At the r²SCAN level, La3NiGe3 (C2/m) shows an unscreened plasma frequency of 1.94 eV, a root mean square (RMS) electron velocity on the Fermi surface of 2.65 ×10⁵ m/s, an interconnect figure of merit ρλ of 39.2 ×10⁻¹⁶ Ω m², a smallest intraband plasma frequency of 1.81 eV, an ωp,max of 2.07 eV and a ρ × λ (best axis) of 37.4 ×10⁻¹⁶ Ω m².
According to r²SCAN, tetragonal Al6HfV (P4/mmm) has an unscreened plasma frequency of 2.76 eV, a root mean square (RMS) electron velocity on the Fermi surface of 4.24 ×10⁵ m/s, an interconnect figure of merit ρλ of 29.4 ×10⁻¹⁶ Ω m², a smallest intraband plasma frequency of 2.19 eV, an ωp,max of 3.01 eV and a ρ × λ (best axis) of 25.8 ×10⁻¹⁶ Ω m².
According to r²SCAN, orthorhombic AlCuGaIr (Cmme) has an unscreened plasma frequency of 2.29 eV, a root mean square (RMS) electron velocity on the Fermi surface of 5.51 ×10⁵ m/s, an interconnect figure of merit ρλ of 58.4 ×10⁻¹⁶ Ω m², a smallest intraband plasma frequency of 2.12 eV, an ωp,max of 2.40 eV and a ρ × λ (best axis) of 47.0 ×10⁻¹⁶ Ω m².
At the r²SCAN level, orthorhombic GaNi2Sc2 (Immm) shows an unscreened plasma frequency of 4.06 eV, a root mean square (RMS) electron velocity on the Fermi surface of 4.19 ×10⁵ m/s, an interconnect figure of merit ρλ of 13.4 ×10⁻¹⁶ Ω m², a smallest intraband plasma frequency of 2.30 eV, an ωp,max of 5.30 eV and a ρ × λ (best axis) of 9.16 ×10⁻¹⁶ Ω m².
According to r²SCAN, tetragonal AuGa4Ir3La2 (P-4m2) has an unscreened plasma frequency of 3.87 eV, a root mean square (RMS) electron velocity on the Fermi surface of 4.07 ×10⁵ m/s, an interconnect figure of merit ρλ of 14.2 ×10⁻¹⁶ Ω m², a smallest intraband plasma frequency of 2.55 eV, an ωp,max of 4.39 eV and a ρ × λ (best axis) of 11.3 ×10⁻¹⁶ Ω m².
According to r²SCAN, rhombohedral InY3Zn8 (R3m) has an unscreened plasma frequency of 3.53 eV, a root mean square (RMS) electron velocity on the Fermi surface of 4.14 ×10⁵ m/s, an interconnect figure of merit ρλ of 18.0 ×10⁻¹⁶ Ω m², a smallest intraband plasma frequency of 2.50 eV, an ωp,max of 3.95 eV and a ρ × λ (best axis) of 14.9 ×10⁻¹⁶ Ω m².
According to r²SCAN, tetragonal Al3BaPt (I4mm) has an unscreened plasma frequency of 4.75 eV, a root mean square (RMS) electron velocity on the Fermi surface of 6.27 ×10⁵ m/s, an interconnect figure of merit ρλ of 14.3 ×10⁻¹⁶ Ω m², a smallest intraband plasma frequency of 4.05 eV, an ωp,max of 5.06 eV and a ρ × λ (best axis) of 12.3 ×10⁻¹⁶ Ω m².
At the r²SCAN level, Sr3Ni2 (Cmmm) shows an unscreened plasma frequency of 2.57 eV, a root mean square (RMS) electron velocity on the Fermi surface of 3.72 ×10⁵ m/s, an interconnect figure of merit ρλ of 30.2 ×10⁻¹⁶ Ω m², a smallest intraband plasma frequency of 2.17 eV, an ωp,max of 2.82 eV and a ρ × λ (best axis) of 23.5 ×10⁻¹⁶ Ω m².
At the r²SCAN level, hexagonal CuGaSr (P-62m) shows an unscreened plasma frequency of 4.23 eV, a root mean square (RMS) electron velocity on the Fermi surface of 5.51 ×10⁵ m/s, an interconnect figure of merit ρλ of 16.3 ×10⁻¹⁶ Ω m², a smallest intraband plasma frequency of 4.13 eV, an ωp,max of 4.28 eV and a ρ × λ (best axis) of 14.9 ×10⁻¹⁶ Ω m².
At the r²SCAN level, tetragonal Ag3Ga5Sr2 (P-4m2) shows an unscreened plasma frequency of 5.19 eV, a root mean square (RMS) electron velocity on the Fermi surface of 7.99 ×10⁵ m/s, an interconnect figure of merit ρλ of 15.3 ×10⁻¹⁶ Ω m², a smallest intraband plasma frequency of 3.34 eV, an ωp,max of 5.90 eV and a ρ × λ (best axis) of 12.1 ×10⁻¹⁶ Ω m².
At the r²SCAN level, orthorhombic BiCu5Sc12 (Immm) shows an unscreened plasma frequency of 1.27 eV, a root mean square (RMS) electron velocity on the Fermi surface of 1.39 ×10⁵ m/s, an interconnect figure of merit ρλ of 47.4 ×10⁻¹⁶ Ω m², a smallest intraband plasma frequency of 1.06 eV, an ωp,max of 1.42 eV and a ρ × λ (best axis) of 40.9 ×10⁻¹⁶ Ω m².
At the r²SCAN level, tetragonal As3Ca2Ir4Zn (P-4m2) shows an unscreened plasma frequency of 3.34 eV, a root mean square (RMS) electron velocity on the Fermi surface of 4.02 ×10⁵ m/s, an interconnect figure of merit ρλ of 20.6 ×10⁻¹⁶ Ω m², a smallest intraband plasma frequency of 2.72 eV, an ωp,max of 3.61 eV and a ρ × λ (best axis) of 18.0 ×10⁻¹⁶ Ω m².